When the band of the umbrella of CH3 bonded to C (one mode per cell) at the reacting site after the step Si-H* + Si(nPr)(OMe)3 → Si-Si(nPr)(OMe)2* + MeOH on Si(100)-(2×1), with one H on each dimer atom (1.2 nm² cell) is calculated with rev-vdW-DF2 (remark: not checked against measurements; the product may have lower forms), the infrared intensity (per cell, field normal to the surface) is 0.7 km/mol. When the band of the symmetric Si-Cl stretch of Cl bonded to Si (mixed with the skeletal bend at SiH bonded to two Cl and O; one mode per cell) at the reacting site after the step O-H* + SiHCl3 → O-SiHCl2* + HCl on a-SiO2 (4.1 OH/nm²) (1.5 nm² supercell) is calculated with PBEsol (remark: not checked against measurements; one small patch, and a learned potential made the glass; the product may have lower forms; less sure, as it couples to atoms that were held), the infrared intensity (per cell, field normal to the surface) is 0.0 km/mol. When the band of the bend of OH bonded to Hf (one mode per cell) at the reacting site before the step OH* + CF3COOH → O2CCF3* + H2O on hydroxylated m-HfO2(-111) with 2.3 terminal and 2.3 bridging OH groups per nm² (1.3 nm² supercell) is calculated with r2SCAN+rVV10 (remark: not checked against measurements), the infrared intensity (per cell, field normal to the surface) is 26 km/mol. We ran PBEsol on the band of the antisymmetric deformation of CH3 bonded to Si (2 modes per cell) at the reacting site after the step N-H* + SiMe2(NMe2)2 → N-SiMe(NMe2)2* + CH4 on β-Si3N4(0001) covered with NH2 (6.0 nm⁻²) and NH (6.0 nm⁻²) (1.5 nm² supercell) (remark: not checked against measurements; the product may have lower forms) and found that its infrared intensity (per cell, field normal to the surface) is 2.0 km/mol.